Simulation summary

1. hexagonal La$_{2}$O$_{3}$(0001) dosed from the pristine state to 3.3 adsorbed HF per nm², lateral cell area of 1.20 nm²: r²SCAN+rVV10 (remark: a rebuilt layer, which a real surface needn't reach; from a provisional projection) mean F-La ICOHP (added F bonded to 4 La, with at least one of those over 0.6 Å above it) -2.14 eV, mean F-La bond order ICOBI (added F bonded to 4 La, with at least one of those over 0.6 Å above it) 0.23